First-principles data

Crystal  Symmetry  System  Functional  Remark  Result
W3Si4  I4/mmm  (100) surface, 6.3 Å film  r2SCAN+SOC  -  surface formation energy 3.05 J/m²
GdCu  Pm-3m  (110) facet, 9.7 Å film  HSE06  doubtful: it includes the strain energy of another functional's geometry  surface formation energy 0.95 J/m²
TaCo4Al3  I4/mmm  (100) facet, 6.1 Å film  r²SCAN  -  magnetic moment 0.34 μB per atom
PuOs2Si2  I4/mmm  -  HSE06  -  calculated band gap 0.00 eV
PtInF6  P-1  neutral missing In atom, 32-atom cell  LDA  -  density of states within about 0.4 eV of the Fermi energy 0.230 states/eV per atom
FrKCl2  R-3m  Na atom occupying a K lattice site, 1 in 7  r²SCAN  -  length of lattice vector a 4.658 Å; unit cell dimension c 23.66 Å; mean dopant–neighbour distance over the 6 closest atoms 3.015 Å; volume change per atom -2.168 %
RuRh4Al5  P4/mmm  (110) facet, 8.4 Å film  HSE12  -  calculated band gap 0.00 eV
SrAuP  I-4m2  -  vdW-DF2  -  density of states within about 0.4 eV of the Fermi energy 0.207 states/eV per atom
CsIO3  R3m  Si atom occupying an I lattice site, under -1.6% of biaxial strain in the (0001) plane, 25% Si  GGA-PBEsol  -  net spin magnetic moment per cell 0.998 Bohr magnetons; maximum local spin moment 0.134 Bohr magnetons
CdMn2Br6  P-31m  freestanding sheet, 2 layers  HSE06  -  magnetic moment 1.11 μB per atom
Sn2TeS6  P-31m  freestanding sheet, 4 layers  rVV10  -  cleavage energy Ecl 0.36 J/m²
Ba2YB2O6Cl  P2_1/m  -  evGW@r2SCAN  -  calculated largest gap near EF 6.662 eV; calculated highest occupied to lowest unoccupied eigenvalue gap 6.662 eV
SrH2O2  Pnma  K substituting for Sr, 1 in 8  LDA  -  net spin magnetic moment per cell 0.915 Bohr magnetons; maximum local spin moment 0.156 Bohr magnetons
Zr2NbIn  P4/mmm  -  PET-OMAD-S (machine-learned potential)  -  formation enthalpy -0.21 eV per atom
MoZn3  P6_3/mmc  -  optB86b-vdW  -  calculated band gap 0.00 eV
Ga2Si2O7  P2_1/c  (010) facet, 4.7 Å film  BEEF-vdW  -  ionization potential (IP) 7.69 eV